Crystal  Case  Theory  Remark  Result
the aqueous equilibrium [Pt(OH)4(H2O)2] + C6H5N3 ⇌ [Pt(C6H5N3)(OH)4(H2O)] + H2O  ligand, in any protonation state: benzotriazole  r2SCAN-D4/SMD//B3LYP-D4 with no outer waters  not checked against measurements, and ωB97M-V/SMD's mean absolute error on binding constants is 9.3 log units  log K at 25 °C 7.2
conversion of [TiO(H2O)5]²⁺ to [Ti(C2H4NO2)(OH)(H2O)3]²⁺ in water with uptake of one C2H5NO2 and loss of 2 H2O  ligand, in any protonation state: acetohydroxamate  ωB97M-V/C-PCM//B3LYP-D4 with no outer waters  not checked against measurements, and ωB97M-V/SMD's mean absolute error on binding constants is 9.3 log units  log K at 25 °C 4.8
reaction [SiO2(OH)2]²⁻ + C9H7NO ⇌ [SiO2(C9H6NO)(OH)]²⁻ + H2O in aqueous solution  ligand, in any protonation state: 8-hydroxyquinolinate  r2SCAN-D4/SMD//B3LYP-D4 with 12 explicit outer waters  not checked against measurements, and ωB97M-V/SMD's mean absolute error on binding constants is 2.5 log units  log K at 25 °C 1.1
conversion of [As(C2H3O2)(OH)2] to [As(C2H3O2)2(OH)] in water with uptake of C2H4O2 and release of H2O  ligand, in any protonation state: acetate  PBE0-D3(BJ)/SMD//B3LYP-D4 with no outer waters  not checked against measurements, and ωB97M-V/SMD's mean absolute error on binding constants is 9.3 log units  log K at 25 °C -3.8
aqueous equilibrium [MoO3(HPO4)]²⁻ + H3PO4 + H2O ⇌ [MoO2(HPO4)(H2PO4)(OH)(H2O)]²⁻  ligand, in any protonation state: phosphate  ωB97M-V/SMD//B3LYP-D4 with 12 explicit outer waters plus a DLPNO-CCSD(T) correction found without them  not checked against measurements, and ωB97M-V/SMD's mean absolute error on binding constants is 2.5 log units  log K at 25 °C 1.8
reaction [ReO3(OH)(H2O)] + H3PO4 ⇌ [ReO3(H2PO4)(H2O)2] in aqueous solution  ligand, in any protonation state: phosphate  r2SCAN-D4/SMD//B3LYP-D4 with no outer waters  not checked against measurements, and ωB97M-V/SMD's mean absolute error on binding constants is 9.3 log units  log K at 25 °C -0.1
the aqueous equilibrium [MoO2(C2O4)(OH)(H2O)]⁻ + C2H2O4 ⇌ [MoO2(C2H2O4)(C2O4)(OH)]⁻ + H2O  ligand, in any protonation state: oxalate  r2SCAN-D4/SMD//B3LYP-D4 with no outer waters  not checked against measurements, and ωB97M-V/SMD's mean absolute error on binding constants is 9.3 log units  log K at 25 °C -1.8
complexation of aqueous Ti(OH)4(H2O)2 by C6H15NO3 to form Ti(C6H13NO3)(OH)2 plus 4 H2O  ligand, in any protonation state: triethanolamine  PBE0-D3(BJ)/SMD//B3LYP-D4 with 12 explicit outer waters  not checked against measurements, and ωB97M-V/SMD's mean absolute error on binding constants is 2.5 log units  log K at 25 °C 13.7
reaction [B(C2H4NO2)(OH)2] + C2H5NO2 ⇌ [B(C2H4NO2)(C2H5NO2)(OH)2] in aqueous solution  ligand, in any protonation state: glycinate  DLPNO-CCSD(T)/CBS//B3LYP-D4 plus ωB97M-V/SMD solvation with no outer waters  not checked against measurements, and ωB97M-V/SMD's mean absolute error on binding constants is 9.3 log units  log K at 25 °C -5.3
conversion of [Hf(OH)4(H2O)2] to [Hf(C5H9NO2)(OH)4(H2O)] in water with uptake of C5H9NO2 and release of H2O  ligand, in any protonation state: L-prolinate  ωB97M-V/SMD//B3LYP-D4 with 12 explicit outer waters  not checked against measurements, and ωB97M-V/SMD's mean absolute error on binding constants is 2.5 log units  log K at 25 °C 2.0; standard Gibbs free energy of reaction at 25 °C -11.6 kJ mol⁻¹
complexation reaction [WO4]²⁻ + C2H4O3 = [WO2(C2H2O3)(OH)2]²⁻ in water  ligand, in any protonation state: glycolate  ωB97M-V/SMD//B3LYP-D4 with no outer waters  not checked against measurements, and ωB97M-V/SMD's mean absolute error on binding constants is 9.3 log units  log K at 25 °C 5.3; standard Gibbs free energy of reaction at 25 °C -30.0 kJ mol⁻¹
the aqueous equilibrium [Hf(OH)6]²⁻ + C3H6O3 ⇌ [Hf(C3H4O3)(OH)4]²⁻ + 2 H2O  ligand, in any protonation state: L-lactate  ωB97M-V/SMD//B3LYP-D4 with 12 explicit outer waters  not checked against measurements, and ωB97M-V/SMD's mean absolute error on binding constants is 2.5 log units; a structure keeps a stray imaginary mode  log K at 25 °C 10.9; standard Gibbs free energy of reaction at 25 °C -62.3 kJ mol⁻¹
complexation of aqueous Zr(OH)4(H2O)2 by C5H2F6O2 to form Zr(C5HF6O2)(OH)3(H2O) plus 2 H2O  ligand, in any protonation state: hexafluoroacetylacetonate  ωB97M-V/SMD//B3LYP-D4 with 12 explicit outer waters  not checked against measurements, and ωB97M-V/SMD's mean absolute error on binding constants is 2.5 log units  log K at 25 °C 9.9; standard Gibbs free energy of reaction at 25 °C -56.4 kJ mol⁻¹
reaction [Ge(C2H3O2)(OH)5]²⁻ + C2H4O2 ⇌ [Ge(C2H3O2)2(OH)4]²⁻ + H2O in aqueous solution  ligand, in any protonation state: acetate  ωB97M-V/SMD//B3LYP-D4 with 12 explicit outer waters  not checked against measurements, and ωB97M-V/SMD's mean absolute error on binding constants is 2.5 log units  log K at 25 °C 2.0; standard Gibbs free energy of reaction at 25 °C -11.3 kJ mol⁻¹
reaction [Hf(OH)6]²⁻ + C2H5NO2 ⇌ [Hf(C2H3NO2)(OH)4]²⁻ + 2 H2O in aqueous solution  ligand, in any protonation state: acetohydroxamate  DLPNO-CCSD(T)/CBS//B3LYP-D4 plus ωB97M-V/SMD solvation with no outer waters  not checked against measurements, and ωB97M-V/SMD's mean absolute error on binding constants is 9.3 log units  log K at 25 °C 9.4
the aqueous equilibrium [Hf(C5H7O2)(OH)(H2O)4]²⁺ + C5H8O2 ⇌ [Hf(C5H7O2)2(H2O)4]²⁺ + H2O  ligand, in any protonation state: acetylacetonate  ωB97M-V/C-PCM//B3LYP-D4 with no outer waters  not checked against measurements, and ωB97M-V/SMD's mean absolute error on binding constants is 9.3 log units  log K at 25 °C 7.1
equilibrium [WO3(OH)]⁻ + C6H6O3 ⇌ [WO2(C6H5O3)(OH)2]⁻ in aqueous solution  ligand, in any protonation state: maltolate  r2SCAN-D4/SMD//B3LYP-D4 with 12 explicit outer waters  not checked against measurements, and ωB97M-V/SMD's mean absolute error on binding constants is 2.5 log units  log K at 25 °C 5.9
conversion of [As(H2PO4)(OH)2] to [As(H2PO4)2(OH)] in water with uptake of H3PO4 and release of H2O  ligand, in any protonation state: phosphate  ωB97M-V/SMD//B3LYP-D4 with 12 explicit outer waters  not checked against measurements, and ωB97M-V/SMD's mean absolute error on binding constants is 2.5 log units  log K at 25 °C -1.9; standard Gibbs free energy of reaction at 25 °C 10.8 kJ mol⁻¹
reaction [Ti(PO4)(OH)3(H2O)]²⁻ + H3PO4 ⇌ [Ti(HPO4)2(OH)2(H2O)]²⁻ + H2O in aqueous solution  ligand, in any protonation state: phosphate  ωB97M-V/SMD//B3LYP-D4 with 12 explicit outer waters plus a DLPNO-CCSD(T) correction found without them  not checked against measurements, and ωB97M-V/SMD's mean absolute error on binding constants is 2.5 log units  log K at 25 °C 7.4
reaction [Hf(H3SiO4)(OH)5]²⁻ + H4SiO4 ⇌ [Hf(H3SiO4)2(OH)4]²⁻ + H2O in aqueous solution  ligand, in any protonation state: silicate  ωB97M-V/C-PCM//B3LYP-D4 with no outer waters  not checked against measurements, and ωB97M-V/SMD's mean absolute error on binding constants is 9.3 log units  log K at 25 °C 8.5
the aqueous equilibrium [Ru(OH)4(H2O)2] + C3H4O4 ⇌ [RuO(C3H2O4)(H2O)3] + 2 H2O  ligand, in any protonation state: malonate  r2SCAN-D4/SMD//B3LYP-D4 with 12 explicit outer waters  not checked against measurements, and ωB97M-V/SMD's mean absolute error on binding constants is 2.5 log units  log K at 25 °C 4.7
reaction of [MoO2(C6H4O2)(OH)(H2O)]⁻ with C6H6O2 in water to give [MoO2(C6H4O2)(C6H5O2)(H2O)]⁻ and H2O  ligand, in any protonation state: catecholate  PBE0-D3(BJ)/SMD//B3LYP-D4 with 12 explicit outer waters  not checked against measurements, and ωB97M-V/SMD's mean absolute error on binding constants is 2.5 log units  log K at 25 °C 3.3
complexation of aqueous Sn(C2O4)(OH)2(H2O)2 by C2H2O4 to form Sn(C2O4)2(H2O)2 plus 2 H2O  ligand, in any protonation state: oxalate  LC-ωPBE-D3(BJ)/SMD//B3LYP-D4 with no outer waters  not checked against measurements, and ωB97M-V/SMD's mean absolute error on binding constants is 9.3 log units  log K at 25 °C 2.9
complexation of aqueous Sn(C6H4O2)(OH)2(H2O)2 by C6H6O2 to form Sn(C6H4O2)2(H2O)2 plus 2 H2O  ligand, in any protonation state: catecholate  ωB97M-V/SMD//B3LYP-D4 with no outer waters  not checked against measurements, and ωB97M-V/SMD's mean absolute error on binding constants is 9.3 log units  log K at 25 °C 1.4; standard Gibbs free energy of reaction at 25 °C -8.1 kJ mol⁻¹